SnHfGeSiO8 [P2] by RPBE (remark: doubtful: it includes the strain energy of another functional's geometry) -> energy of mixing from SnGe2SiO8 and SnHf2SiO8 in the P2 structure 37.68 meV/atom
GeSb<sub>2</sub>SeTe<sub>3</sub> [R3m], two-dimensional structure, 1 layer by optB88-vdW -> cleavage energy 0.46 J/m²
intermetallic Al<sub>2</sub>Ti [Fm-3m], (111) surface plane, 17.8 Å film by SCAN (remark: doubtful: it includes the strain energy of another functional's geometry) -> surface energy 1.39 J/m²
tetragonal SrTiO3 [I4/mcm], neutral O vacancy (6-fold site), 40-atom cell, from the pure elements by MACE-MPA-0 (machine-learned potential) -> defect formation energy 4.76 eV
Ta3Br6Cl2, sheet by DFT-PBEsol (remark: doubtful) -> work function 4.06 eV
Ge2ScBiSeTe4 [Cm] by PET-OMat-S (machine-learned potential) -> energy of formation -0.42 eV per atom
Cd5SSe2Te2 [R3m], (11-20) surface, 6.7 Å film by DFT-PBEsol (remark: doubtful: it includes the strain energy of another functional's geometry) -> surface energy 0.30 J/m²
SrAuSi<sub>3</sub> (strontium gold silicide) [I4mm], indium-for-gold substitution (In<sub>Au</sub>), 1 in 5 by PET-MAD-S 1.6 (machine-learned potential) -> substitution energy 1.67 eV
WMoSi<sub>4</sub> (tungsten molybdenum silicide) [Cmmm], (010) surface plane, 7.9 Å film by DFT-PBE -> theoretical band gap 0.00 eV
SiSn [R3m], Sb substituting for Sn (next to 4 Sn), 1 in 16 by DFT-r2SCAN -> density of states within about 0.4 eV of the Fermi level 0.144 states/eV per atom
PtNiGe (platinum nickel germanide) [Pmmn] by RPBE (remark: doubtful: it includes the strain energy of another functional's geometry) -> energy of formation -0.23 eV per atom
MnNbC<sub>2</sub> (manganese niobium carbide) [P6<sub>3</sub>/mmc] by DFT-PBE -> density of states within about 0.2 eV of the Fermi level 0.411 states/eV per atom
Sn<sub>3</sub>S<sub>4</sub>TeSe [P3m1] by PBE+D3 -> density of states within about 0.4 eV of the Fermi level 0.201 states/eV per atom, energy of mixing from Sn3S4Se2 and Sn3S4Te2 in the P3m1 structure 1.280 meV/atom
Mn2CoNi [P4/mmm], (110) surface, 4.0 Å film by DFT-PBEsol -> net moment 2.12 μB per atom
Ti<sub>6</sub>CN<sub>5</sub> [C2/m] by PET-OMat-S (machine-learned potential) -> shear modulus (Hill average) 166.4 GPa, Young's modulus (Hill average) 414.0 GPa, Poisson's ratio (Hill average) 0.244, longitudinal speed of sound in a polycrystal 9.670 km/s, transverse speed of sound in a polycrystal 5.628 km/s, elastic Debye temperature 870.9 K
B2 NiAl [Pm-3m], Li substituting for Ni, 1 in 16 by PET-OMat-S (machine-learned potential) -> substitution energy 0.83 eV